Simulation summary

OH-terminated α-quartz SiO2(0001) (geminal silanols, 9.7 OH/nm²), etch step (*O)Si(OH)3 + H2O(g) + NH3(g) → *OH + NH3(g) + Si(OH)4(g) (H2O breaking the last Si-O back bond, with NH3 as the proton's relay; once the site has reacted with 1 H2O), 1.44 nm² cell
functional: RPBE//r2SCAN+rVV10
remark: r2SCAN+rVV10 missed its lab check on barriers
activation barrier (from the adsorbed state): 1.04 eV
transition-state energy (relative to the separated reactants): 0.43 eV

V_Si near the SiO2/4H-SiC(1-100) interface, 1.0 Å into the 4H-SiC from interface 1, at a site bonded to 3 C + 1 O
functional: HSE06
remark: one site in one model; includes a wider rearrangement of the stack; its rebonding leaves an atom further out short of a bond; not converged with the cell's size; this method missed its lab check
effective correlation energy U (charge -3): -0.29 eV

rearranged form of amorphous Al2O3 with OH, recoil ejection of OH from the surface, kick along the outward normal to the group OH as a whole, which has 1 O-Al bond to the surface and whose O lies 0.41 Å below the highest atom, 1.11 nm² cell at 0 K
functional: r2SCAN molecular dynamics
remark: not checked against measurements; a learned potential made the glass
outward kinetic energy left to the OH once it has escaped (estimated after a recoil of 7.591 eV): 0.18 eV
outward kinetic energy left to the OH once it has escaped (estimated after a recoil of 9.019 eV): 1.95 eV

bare Si(111), with adatoms and rest atoms (2×2), C atom (bonded to 2 H, C and S) of intact adsorbed EtSH, coverage 0.65 per nm²
functional: r2SCAN ΔSCF on r2SCAN+rVV10 geometries
remark: not checked against measurements; the real surface's full reconstruction is left out; at best metastable, as a reacted form is lower; less sure, as electrons probably drifted into a level that the hole pulls down
core-level C 1s binding-energy shift (relative to C bonded to 2 H, C and S in gaseous EtSH): -0.46 eV
final-state (screening) part of the C 1s shift (relative to C bonded to 2 H, C and S in gaseous EtSH): -2.04 eV

Mn(CO)5 + SiH3 dissociation channel of the isolated Mn(SiH3)(CO)5 molecule
functional: B2GP-PLYP-D3(BJ)//ωB97X-D3(BJ)
remark: not checked against measurements
bond dissociation energy at 0 K: 2.64 eV

wurtzite GaN [P63mc], Fe on Ga's site next to Zn on Ga's site, in its lowest form at each charge
functional: DD-r2SCAN
remark: not checked against measurements
relaxation volume (charge 0): 2.0 Å³
slope of the formation energy with tensile biaxial strain in the (001) plane (charge 0): -12 meV/%
slope of the formation energy with tensile strain under uniaxial stress along [100] (charge 0, minimum over orientations): -25 meV/%
slope of the formation energy with tensile strain under uniaxial stress along [100] (charge 0, maximum over orientations): 34 meV/%

monolayer Al2S2Se in the α-In2Se3 structure with atomic sequence S–Al–Se–Al–S from bottom to top, in a form with sixfold metals and the middle anion off-centre, on its own relaxed lattice
functional: PBEsol
remark: not checked against measurements
energy relative to the polar form: -110.72 meV per 5-atom cell

monoclinic hafnium(IV) oxide, complex formed by a Si dopant on a Hf site and an O-site vacancy, on the O site with 3 Hf neighbours at a mean 2.08 Å, net spin 1 μB at charge -1 and 0 μB at charge -2
functional: DD-r2SCAN
mass-weighted displacement ΔQ between the charge states (-1/-2): 2.49 amu^½ Å
largest displacement of an atom between the charge states (-1/-2): 0.14 Å

ZrSiO4 [I41/amd], N on O's site next to P on Si's site, in its lowest form at each charge
functional: r²SCAN
remark: not checked against measurements
lowest principal value of the elastic dipole (positive if it expands the crystal) (charge -2, Fermi level at the valence band top): 8.4 eV
middle principal value of the elastic dipole (positive if it expands the crystal) (charge -2, Fermi level at the valence band top): 9.6 eV
highest principal value of the elastic dipole (positive if it expands the crystal) (charge -2, Fermi level at the valence band top): 22.3 eV

gaseous NbCl5(NCMe), name: (acetonitrile)pentachloroniobium
functional: ωB97M-V without VV10//ωB97X-D3(BJ)
remark: not checked against measurements
mean static electronic polarizability: 22.9 Å³

bare (111) face of Cu2O, C atom (bonded to O and Mo, and to Cu of the surface) of intact adsorbed Mo(CO)6, coverage 0.81 per nm²
functional: r2SCAN ΔSCF on r2SCAN+rVV10 geometries
remark: not checked against measurements; another termination may be more stable; the surface is metastable, as it has a lower form; partly dissociated, with a bond stretched by over 18%; includes a rearrangement of the slab; a bond of the surface opens
initial-state part of the C 1s shift (relative to C bonded to O and Mo in gaseous hexacarbonylmolybdenum): 0.42 eV

the reaction SiH4* → SiH3* + H* on Ru(10-15) precovered with 1.8 acac per nm², 1.69 nm² cell, acac: acetylacetonate
functional: r2SCAN+rVV10//rev-vdW-DF2
remark: the same calculation in rev-vdW-DF2 missed its lab check on clean surfaces' barriers
reverse activation barrier from the separately adsorbed products: 0.30 eV
energy of the transition state relative to the gas-phase reactant: -3.66 eV

the gas-phase protolysis GeH4 + CH3CH2OH → GeH3OCH2CH3 + H2
functional: CCSD(T)//ωB97X-D3(BJ)
remark: the same calculation in ωB97M-V missed its lab check on activation energies; its basis overbinds saddles with such heavy atoms, so the barrier is probably too low
activation enthalpy at 298 K (from separated reactants, singlet path): 181.3 kJ/mol

the third intermediate in the aqueous cleavage of the Si-O bond of Si(OH)F2-OH by water, 3 further explicit waters, in pure water, associative path; at this point: adduct
functional: ωB97M-V/SMD//B3LYP-D4
Si-O Wiberg bond order (bond to the leaving group): 0.43
intrinsic atomic orbital charge on the central Si: 1.98 e
intrinsic atomic orbital charge on the leaving O: -0.72 e

β-gallium sesquioxide [C2/m], complex formed by a S dopant on an O site and a Ga-site vacancy, charge 0, spin 1/2, on the Ga site with 4 O at a mean 1.84 Å and the O site with 3 Ga at a mean 1.87 Å, about C1 symmetry, nucleus: O with 1 S at 1.60 Å and 1 Ga at 2.02 Å, 1.6 Å from the atom with the most spin
functional: HSE06
remark: a lower, rearranged state exists
isotropic ¹⁷O hyperfine coupling a: -21.8 MHz
axial ¹⁷O hyperfine coupling b (A∥ = a + 2b): -21.2 MHz
quadrupole coupling eQVzz/h of ¹⁷O: -10.3 MHz
field-gradient asymmetry η: 0.36
net spin on the atom (in its Voronoi cell): 0.115 electrons
net s spin on the atom (in its PAW sphere): 0.003 electrons

amorphous Ga-Zn-O with Ga:Zn = 1:5, Ga atom (bonded to 4 O; 3.22 Å from the defect) at an O vacancy holding one H (charge +1; as H on metal; the missing O was bonded to 1 Ga and 3 Zn; nearest metals Ga at 1.8 Å, Zn at 2.0 Å, Zn at 2.5 Å, Zn at 2.7 Å and Ga at 3.2 Å)
functional: r²SCAN
remark: such values missed their lab check; a learned potential made the glass
quadrupole coupling C_Q of ⁷¹Ga: 25.8 MHz
field-gradient asymmetry η: 0.32

trimolybdenum silicide [Pm-3n], vacancy-mediated Pd diffusion, on Mo's site, paired with a vacancy of Mo
functional: r²SCAN
remark: this method missed its lab check; an upper bound
activation energy of diffusion at a fixed vacancy concentration: 1.95 eV

reaction Ti(N(CH3)2)2Cl2* → Ti(CH3NCH2)(N(CH3)2)Cl2* + H* on Si/Ti-terminated Ti5Si3(0001)
functional: RPBE//rev-vdW-DF2
remark: this method puts whole depositions too far uphill; the program warned about an electronic state
reaction energy (each species adsorbed separately): -0.89 eV

a-InGaZnO4 surface with an areal OH density of 6.9 × 10¹⁴ cm⁻², reaction OH* + aniline → NHPh* + H2O (surface group's replacement), 1.16 nm² cell
functional: r2SCAN+rVV10
remark: not checked against measurements; a higher saddle may lie on the way; one patch of a glass that a learned potential made; the barrier may be largely the molecule's release from another site
activation barrier (from the adsorbed state): 0.74 eV
transition-state energy (relative to the separated reactants): -0.58 eV
reverse barrier (from the adsorbed products): 0.32 eV

Ga(OH)2(H2O)-OSn(OH)3 + HF reaction in water (Ga-O cleavage, cluster model of In, Ga, Zn or Sn oxide, e.g. IGZO, ITO), 3 further explicit waters, etchant at 1 mol/L, a path on which the metal first binds the new group
functional: PBE0-D3(BJ)/SMD//B3LYP-D4
remark: this method missed its lab check; the metal has fewer neighbors than in many solids, so may react far more easily than its film; the metal may hold too few waters; ωB97M-V's barriers on metals are below measured ones; forms with a further bridge, which can be much lower, were left out
Gibbs energy barrier at 25 °C (largest rise from the reactants or any minimum reached first): 29.6 kJ/mol
log10 of the Eyring rate per bond in s⁻¹ (25 °C, 1 mol/L of etchant): 7.6

bare Rh(111), Si atom (bonded to H and 3 Cl) of intact adsorbed SiHCl3, coverage 1.01 per nm²
functional: r2SCAN on r2SCAN+rVV10 geometries
remark: at best metastable, as a reacted form is lower
Bader charge of Si (ground state): 2.81 e
Bader charge of Si (with the core hole, counting its charge): 1.90 e
adsorbate's gain of Bader electrons with the core hole (which overstates the charge transfer): 0.74

antiferroelectric lead(II) zirconate, K dopant on a Pb site, on the 4h site with 8 O neighbours at a mean 2.73 Å
functional: HSE06
remark: the host's gap is unsure; not checked against measurements
transition level above valence band (+3/-1): 0.49 eV
transition level below conduction band (+3/-1): 3.44 eV

an N dangling bond (backed by three Ga) with added F near the interface of SiO2 on the polar faces of GaN, 1.1 Å into the GaN from interface 2, the N face, (000-1), of GaN against SiO2
functional: TASK
remark: one site in one model; one charge is only metastable; a lower structure may be missing; the carrier is trapped on other atoms nearby; the same calculation in HSE06 missed its lab check
transition level above valence band of GaN (+2/+1): -1.16 eV

2H-WSe2 (P63/mmc) with a substitutional Br_Se density of 3.2×10²⁰ cm⁻³ (1% of the Se sublattice), bulk layered crystal, periodic array of neutral dopants, at the undoped r2SCAN+rVV10 lattice, no spin-orbit coupling
functional: TASK on r2SCAN+rVV10 geometries
remark: not checked against measurements; its carriers are neither clearly free nor bound; the conduction band edge is ill-defined
shift on doping of the lowest level into which the conduction band edge splits (majority spin): -0.093 eV
spectral weight of the lowest level into which the conduction band edge splits (majority spin): 62 %
shift on doping of the second-lowest level into which the conduction band edge splits (majority spin): 0.015 eV
spectral weight of the second-lowest level into which the conduction band edge splits (majority spin): 28 %